Calculated properties

formula	space group	method	remark	formation energy [eV atom⁻¹]
V4N	Pm-3m	PET-MAD-S 1.6 (machine-learned potential)	-	-0.5
Al3AsSb2	Cc	SCAN	doubtful: it includes the strain energy of another functional's geometry	-0.3